orthorhombic Co5MoTi6 (Immm, orthorhombic) by DFT (PBEsol) -> lowest optical phonon at the zone centre (negative if imaginary) 137.3 cm⁻¹
monoclinic Al5Cu4Co (C2/m, monoclinic) by DFT (PBEsol) -> lowest optical phonon at the zone centre (negative if imaginary) 96.38 cm⁻¹
rhombohedral Ni3Cu2Ge2 (R-3m, rhombohedral) by MACE-MPA-0 (machine-learned potential) -> lowest optical phonon at the zone centre (negative if imaginary) 80.31 cm⁻¹
LaAgF4 (P4/mmm) by DFT (PBEsol) -> lowest optical phonon at the zone centre (negative if imaginary) 72.98 cm⁻¹
Zr4CN3 (P-3m1) by PET-OMat-S (machine-learned potential) -> lowest optical phonon at the zone centre (negative if imaginary) 108.2 cm⁻¹
tetragonal In8Au (I4/mmm, tetragonal) by DFT (PBEsol) -> lowest optical phonon at the zone centre (negative if imaginary) 22.91 cm⁻¹
BaSrSi (Pnma) by DFT (PBEsol) -> lowest optical phonon at the zone centre (negative if imaginary) 45.13 cm⁻¹
tetragonal Au2RhSc (I-4m2, tetragonal) by PET-OMat-S (machine-learned potential) -> lowest optical phonon at the zone centre (negative if imaginary) 99.54 cm⁻¹